First-principles data

We ran r²SCAN on interstitial Hf in HfAl (Cmcm) (remark: not checked against measurements; its lowest form is Hf on Al's site plus Al interstitial) and found that its ΔV_m along a is 3.2 Å3, its Vineyard attempt frequency along a is 44 THz and its absolute value of the saddle-point imaginary phonon frequency for diffusion along a is 2.2 THz.
When Pt_Al-V_Al pair in Al3Pt2 (P-3m1) is calculated with r²SCAN (remark: not checked against measurements; its lowest form is 2 × Al vacancy plus Pt interstitial; a lower path may exist), the migration volume along c is 2.8 Å3, the attempt frequency ν* along the c axis (Vineyard) is 13 THz and the unstable-mode frequency (magnitude) at the saddle point for diffusion along [001] is 4.6 THz.
When interstitial Os in OsAl (Pm-3m) is calculated with r²SCAN (remark: not checked against measurements; uses lower magnetic states in which it wasn't relaxed), the ΔV_m is 0.2 Å3, the attempt frequency from Vineyard theory is 4.1 THz and the magnitude of the unstable-mode frequency at the saddle point is 1.0 THz.
When V_NbV_Si in NbSi2 (P6222) is calculated with r²SCAN (remark: not checked against measurements; a lower path may exist), the in-plane migration volume ΔV_m (basal plane) is -2.7 Å3, the Vineyard attempt frequency in the basal plane is 290 THz and the unstable-mode frequency (magnitude) at the saddle point for a jump in the ab plane is 3.4 THz.
We ran r²SCAN on Si_Co-V_Co pair in CoSi (P213) (remark: not checked against measurements) and found that its ΔV_m is 5.5 Å3, its attempt frequency from Vineyard theory is 29 THz and its magnitude of the unstable-mode frequency at the saddle point is 4.0 THz.
We ran r²SCAN on a Si vacancy in Si2Ti (Cmcm) (remark: not checked against measurements) and found that its migration volume ΔV_m along [010] is 3.3 Å3, its Vineyard attempt frequency along b is 15 THz and its unstable-mode frequency (magnitude) at the saddle point for diffusion along the b axis is 5.3 THz.
When the Ta self-interstitial in SiTa2 (I4/mcm) is calculated with r²SCAN (remark: not checked against measurements; its lowest form is Ta on Si's site plus Si interstitial), the in-plane migration volume ΔV_m (basal plane) is -1.3 Å3, the Vineyard attempt frequency in the basal plane is 10 THz and the unstable-mode frequency (magnitude) at the saddle point for a jump in the ab plane is 1.9 THz.
When the Y self-interstitial in SiY (Cmcm) is calculated with r²SCAN (remark: not checked against measurements), the migration volume along c is 8.3 Å3, the attempt frequency ν* along the c axis (Vineyard) is 9.3 THz and the unstable-mode frequency (magnitude) at the saddle point for diffusion along [001] is 2.0 THz.
We ran r²SCAN on V_ZrV_Al in AlZr3 (Pm-3m) (remark: not checked against measurements; a lower path may exist) and found that its ΔV_m is 3.2 Å3, its attempt frequency from Vineyard theory is 17 THz and its magnitude of the unstable-mode frequency at the saddle point is 4.1 THz.
We ran r²SCAN on Ta_Al-V_Al pair in Al3Ta (I4/mmm) (D0_22 structure) (remark: not checked against measurements) and found that its in-plane migration volume ΔV_m (basal plane) is 1.8 Å3, its Vineyard attempt frequency in the basal plane is 15 THz and its unstable-mode frequency (magnitude) at the saddle point for a jump in the ab plane is 3.9 THz.
We ran r²SCAN on the Zr self-interstitial in AlZr (Cmcm) (remark: not checked against measurements; its lowest form is Zr on Al's site plus Al interstitial) and found that its migration volume along c is -2.2 Å3, its attempt frequency ν* along the c axis (Vineyard) is 6.2 THz and its unstable-mode frequency (magnitude) at the saddle point for diffusion along [001] is 0.6 THz.
We ran r²SCAN on Cu-Al divacancy in Cu3Al (Pmmn) (with the a axis shorter than b) (remark: not checked against measurements; its lowest form is 2 × Cu vacancy plus Cu on Al's site; a lower path may exist) and found that its ΔV_m along a is 3.1 Å3, its Vineyard attempt frequency along a is 6.9 THz and its absolute value of the saddle-point imaginary phonon frequency for diffusion along a is 3.6 THz.
When Ru_Al-V_Al pair in AlRu (Pm-3m) is calculated with r²SCAN (remark: not checked against measurements; its lowest form is Ru vacancy plus 2 × Ru on Al's site; uses lower magnetic states in which it wasn't relaxed), the ΔV_m is 1.1 Å3, the attempt frequency from Vineyard theory is 47 THz and the magnitude of the unstable-mode frequency at the saddle point is 3.0 THz.
When the Ir self-interstitial in Al3Ir (P63/mmc) is calculated with r²SCAN (remark: not checked against measurements; a lower path may exist; may depend on the cell's size; may not be converged with the cell's size; the crystal distorts easily, so it may depend on the cell), the in-plane migration volume ΔV_m (basal plane) is -4.4 Å3, the Vineyard attempt frequency in the basal plane is 200 THz and the unstable-mode frequency (magnitude) at the saddle point for a jump in the ab plane is 1.7 THz.
We ran r²SCAN on V_AlV_Zr in Al3Zr (I4/mmm) (D0₂₃ structure) (remark: not checked against measurements; a lower path may exist) and found that its in-plane migration volume ΔV_m (basal plane) is 1.8 Å3, its Vineyard attempt frequency in the basal plane is 57 THz and its unstable-mode frequency (magnitude) at the saddle point for a jump in the ab plane is 3.5 THz.
We ran r²SCAN on Ru on Al's site paired with one Al vacancy in Ru2Al3 (I4/mmm) (remark: not checked against measurements; its lowest form is Ru vacancy plus 2 × Ru on Al's site; a lower path may exist; uses lower magnetic states in which it wasn't relaxed) and found that its migration volume along c is 6.2 Å3, its attempt frequency ν* along the c axis (Vineyard) is 340 THz and its unstable-mode frequency (magnitude) at the saddle point for diffusion along [001] is 5.1 THz.